Within GGA-PBEsol, O_{N} (site 4 of 4) in TaNb6C3N4 (Cm, no. 8) (1-in-12 replacement) is found to have a density of states within about 0.4 eV of the Fermi level of 0.445 states/eV per atom.
Within r²SCAN+SOC, intermetallic Ca5Zn3 (Fmmm, no. 69) is found to have a density of states within about 0.4 eV of the Fermi level of 0.813 states/eV per atom.
Fe substituting for V in rutile VO2 (P42/mnm) (1 in 8) was studied in GGA-PBEsol (remark: doubtful), where its density of states within about 0.4 eV of the Fermi level equals 0.522 states/eV per atom, its spin polarisation near the Fermi level equals 55.71 %, its net spin moment of the cell equals 3.973 μB and its largest spin moment on one atom equals 0.693 μB.
Pd_{Rh} in intermetallic NbRhNi2 (Pmmn, no. 59) (1-in-8 replacement) was studied in HSEsol, where its density of states within about 0.4 eV of the Fermi level equals 0.376 states/eV per atom.
ruthenium bismuth arsenide (RuBiAs) (P21/c, no. 14) was studied in HSE06 hybrid DFT, where its density of states within about 0.4 eV of the Fermi level equals 0.486 states/eV per atom.
Within GGA-PBEsol, Al_{Si} (site 1 of 2) in Ca3Ni4Si4N3 (I4/mmm, no. 139) (with 12.5% aluminum) is found to have a density of states within about 0.4 eV of the Fermi level of 0.261 states/eV per atom.
Within HSE06 hybrid DFT, AgTlO2 (R-3m) is found to have a density of states within about 0.4 eV of the Fermi level of 0.079 states/eV per atom, a shear modulus (Hill average) of 22.01 GPa, a Young's modulus (Hill average) of 61.81 GPa, an elastic constant C11 of 136.7 GPa, an elastic constant C12 of 76.89 GPa and an elastic constant C13 of 78.82 GPa.
Within r2SCAN meta-GGA, B substituting for C (site 4 of 4) in Hf2Ta5C7 (R-3m) (4.76% B) is found to have a density of states within about 0.4 eV of the Fermi level of 0.263 states/eV per atom.
Va_{S}^{0} (4-fold site) in indium sulfide (In5S8) (I-4m2, no. 119) (cell size N_atoms = 26) was studied in r2SCAN meta-GGA, where its density of states within about 0.4 eV of the Fermi level equals 0.079 states/eV per atom.
Zr_{Nb}^{0} (site 2 of 2) in zirconium niobium nitride (ZrNb2N3) (R32, no. 155) (cell size N_atoms = 48) was studied in r²SCAN+D3(BJ)-ATM+SOC, where its density of states within about 0.4 eV of the Fermi level equals 0.328 states/eV per atom.
Within MS2, SnGeSi7C3 (Cm, no. 8) is found to have a density of states within about 0.4 eV of the Fermi level of 0.157 states/eV per atom.
titanium tantalum carbide (TiTaC) (R3m, no. 160) was studied in HSEsol, where its density of states within about 0.4 eV of the Fermi level equals 0.447 states/eV per atom.